Computed values

monoclinic GeSi<sub>7</sub>C<sub>7</sub>Sn (Cm), neutral Sn antisite on the Si site (Sn<sub>Si</sub>) (site 2 of 7), 48-atom supercell; MS2; electronic DOS in a window of about ±0.4 eV centered on the Fermi energy: 0.073 states/eV per atom
tetragonal NbNi<sub>2</sub> (I4/mmm), neutral Nb vacancy (V<sub>Nb</sub>), 27-atom supercell, Ni-rich conditions; DFT-LDA (remark: doubtful: it includes the strain energy of another functional's geometry); defect formation energy: 3.32 eV
orthorhombic La<sub>5</sub>Ru<sub>2</sub>Zn (Fmmm), Ba substitutional on La (Ba<sub>La</sub>) (3-fold site), 1/20 substitution; HISS; electronic DOS in a window of about ±0.4 eV centered on the Fermi energy: 0.707 states/eV per atom
orthorhombic MoSSe (Pmmn), 2D sheet, 2L; r2SCAN+D3(BJ); ionization potential: 5.45 eV
trigonal PbB<sub>2</sub>O<sub>3</sub>F<sub>2</sub> (P31m), 2D sheet, 1L; DFT-LDA (remark: doubtful); electron affinity (EA): 6.36 eV
rhombohedral In<sub>7</sub>PAs<sub>4</sub>Sb<sub>2</sub> (R3m), neutral As vacancy (V<sub>As</sub>) (site 3 of 4), 42-atom supercell; r2SCAN meta-GGA; mean outward relaxation of the nearest neighbours around the defect: -0.397 Å; displacement d<sub>max</sub> of the most displaced host atom: 1.088 Å
(10-10) hexagonal VAl<sub>5</sub> surface (P6<sub>3</sub>22), 12.6 Å thick layer; r2SCAN+D3(BJ) (remark: doubtful); γ<sub>surf</sub>: 1.97 J/m2
D022 NbAl<sub>3</sub>, Rh substitutional on Al (Rh<sub>Al</sub>) (site 2 of 2), 1/27 substitution; HSE06 hybrid DFT; electronic DOS in a window of about ±0.4 eV centered on the Fermi energy: 0.283 states/eV per atom
monoclinic BaAg<sub>2</sub>SnS<sub>2</sub>Se<sub>2</sub> (C2), Te substitutional on Se (Te<sub>Se</sub>), 1/8 substitution; r2SCAN meta-GGA; energy of substitution: 0.61 eV
triclinic HfSnPt<sub>2</sub>S<sub>8</sub> (P1), neutral native S interstitial (S<sub>i</sub>), 24-atom cell, μ<sub>i</sub> = μ<sub>i</sub>(pure element); MACE-MPA-0 (machine-learned potential) (remark: doubtful: it includes the strain energy of another functional's geometry); defect formation energy: 1.63 eV
Nb4AlC3 (P63/mmc); TPSS; electronic DOS in a window of about ±0.4 eV centered on the Fermi energy: 0.313 states/eV per atom
M-type LuTaO4 (C2/c), Hf substituting for Lu, 1 in 4; PET-OMat-S (machine-learned potential); energy of substitution: 1.58 eV
(11-20) rhombohedral ordered Ga<sub>0.75</sub>Al<sub>0.25</sub>As<sub>0.75</sub>Sb<sub>0.25</sub> surface (R3m), 6.1 Å thick layer; HSE06 hybrid DFT; ⟨d<sub>NN</sub>⟩: 2.470 Å; distance between the top and bottom atomic planes of the slab: 4.946 Å; minimum nearest-neighbour distance: 2.424 Å
RuPt (P4/nmm), Al substituting for Pt, 1 in 16; r2SCAN+rVV10; energy of substitution: -1.61 eV
tetragonal Ir<sub>3</sub>Si (I4/mcm); AM05; electronic DOS in a window of about ±0.4 eV centered on the Fermi energy: 0.610 states/eV per atom
Ti2V2C3 (C2/m); PET-OMat-S (machine-learned potential); atomic volume: 10.9 Å³/atom
monoclinic Hf<sub>3</sub>GeO<sub>8</sub> (P2/m), neutral Ge antisite on the Hf site (Ge<sub>Hf</sub>) (site 2 of 2), 24-atom supercell; sX-LDA; calculated widest band gap in the vicinity of the Fermi level: 3.346 eV; calculated energy gap between occupied and unoccupied states: 3.346 eV
triclinic MnBiVO<sub>5</sub> (P1), Cr substitutional on Mn (Cr<sub>Mn</sub>), 1/4 substitution; r2SCAN+rVV10 (remark: doubtful: it includes the strain energy of another functional's geometry); energy of substitution: 0.16 eV
(001) monoclinic Ca<sub>3</sub>IrSn<sub>3</sub> surface (C2/m), 14.3 Å thick layer; r2SCAN meta-GGA; workfunction: 3.76 eV
tetragonal Ti<sub>9</sub>ZnIn<sub>2</sub> (P4/mmm); r2SCAN+D3(BJ)-ATM; electronic DOS in a window of about ±0.4 eV centered on the Fermi energy: 1.170 states/eV per atom
MgY<sub>4</sub>In<sub>3</sub>, film, in (100) orientation,, film thickness ~10 Å, {110}-oriented with respect to the parent cubic axes; DFT (PBEsol); electronic DOS in a window of about ±0.2 eV centered on the Fermi energy: 0.854 states/eV per atom
monoclinic ordered SnS<sub>1.5</sub>Se<sub>0.5</sub> (C2/m), 2D sheet, 1L; HSE06+D3; ionization potential: 6.87 eV
hexagonal ScAuGa (P6<sub>3</sub>/mmc), neutral Au antisite on the Ga site (Au<sub>Ga</sub>), 36-atom supercell; r2SCAN meta-GGA; electronic DOS in a window of about ±0.4 eV centered on the Fermi energy: 0.462 states/eV per atom
(010) orthorhombic Sn<sub>4</sub>OF<sub>6</sub> surface (P2<sub>1</sub>2<sub>1</sub>2<sub>1</sub>), 10.7 Å thick layer; HSE06 hybrid DFT; electron affinity (EA): 1.98 eV
tetragonal Zr<sub>2</sub>FeSi<sub>2</sub> (P4/mbm); HSE06 hybrid DFT; calculated band-gap energy: 0.00 eV
cubic ZnGaBi (F-43m); r2SCAN meta-GGA; compression modulus: 51 GPa
tetragonal Mg<sub>2</sub>AuIn (P4/mmm), neutral Mg vacancy (V<sub>Mg</sub>), 32-atom supercell; r2SCAN meta-GGA; mean outward relaxation of the nearest neighbours around the defect: -0.043 Å; displacement d<sub>max</sub> of the most displaced host atom: 0.165 Å
tetragonal Y<sub>2</sub>Ni<sub>2</sub>O<sub>5</sub> (P4<sub>2</sub>/m); TM; formation enthalpy: -2.47 eV atom⁻¹
cubic Yb<sub>2</sub>MnS<sub>4</sub> (Fd-3m), neutral Yb antisite on the Mn site (Yb<sub>Mn</sub>), 28-atom supercell; DFT-LDA (remark: 4f moments left out); electronic DOS in a window of about ±0.4 eV centered on the Fermi energy: 0.273 states/eV per atom; spin polarisation near the Fermi level: -72.91 %; total magnetic moment per cell: 14.18 μ_B; highest spin magnetic moment among all atomic sites: 3.899 μ_B
Ca8AuBi5 (I-4), neutral C interstitial, 28-atom cell, from the pure elements; r2SCAN meta-GGA; defect formation energy: 3.10 eV
monoclinic ordered MoSe<sub>1.6</sub>Te<sub>0.4</sub> (Cm), 2D sheet, 1L; HSE06 hybrid DFT; calculated band-gap energy: 1.85 eV
Li6NCl3 (P-3m1); HSE12; calculated band-gap energy: 3.61 eV